Task: estimate the HSE06 result for a BaLaNiRuO6(100) slab (I-4) (film 5.5 angstroms in thickness) (remark: doubtful: the run may have ended in a false, metastable or unconverged electronic or spin state).
Answer: VBM depth below vacuum 5.67 eV

Q: What does r2SCAN+D4 give for a Na5Cl4Br(110) slab (C2/m) (film 3.8 angstroms in thickness)?
A: The VBM depth below vacuum is 6.77 eV.

Task: estimate the EV93 result for a CuAsSe2(100) slab (Pna2_1) (film 11.4 angstroms in thickness) (remark: doubtful: the cell's symmetry or starting geometry may have kept it from a lower structure).
Answer: VBM depth below vacuum 4.26 eV

Q: What does PBEsol give for a SrSbS2I(010) slab (P2_1/m) (film 13.1 angstroms in thickness)?
A: The VBM depth below vacuum is 5.05 eV.